iron silicide Fe3Si (P63/mmc) by hybrid DFT (HSE06) → net magnetic moment μ 1.92 μB/atom; vs expt.: Fe3Si (DO3, Fm-3m): saturation moment per atom 1.2 μB (extrapolated to 0 K)
W-Pt-Ni compound WPtNi (I4mm), (100)-oriented surface, slab thickness = 6.8 Å by DFT-PBEsol → net magnetic moment μ 0.08 μB/atom
sodium praseodymium sulfide NaPrS2 (Fddd) by hybrid DFT (HSE06) → net magnetic moment μ 0.50 μB/atom
alpha-Fe by DFT (r2SCAN) → net magnetic moment μ 2.65 μB/atom; vs expt.: saturation moment per atom 2.2 μB (bulk)